Within DFT-r2SCAN, LuLaO2 (R-3m) is found to have a real part of the dielectric function at 633 nm of -12 and an imaginary dielectric function ε2(633 nm) of 12.
Within r²SCAN+rVV10, NpAu2Rb2Te4 (C2/m) is found to have a shortest Au–Te distance of 2.69 Å, a shortest Np–Te distance of 3.12 Å and a shortest Rb–Te distance of 3.68 Å.
beta-BiF3 was studied in DFT-HSE06, where its calculated direct band gap equals 6.28 eV, its calculated band gap with SOC equals 5.03 eV and its calculated lowest direct bandgap including spin-orbit interaction equals 5.14 eV.
Within DFT-HSE06, Cd2Cs6O5 (Cm) is found to have a calculated direct band gap of 2.84 eV and a calculated band gap with SOC of 2.65 eV.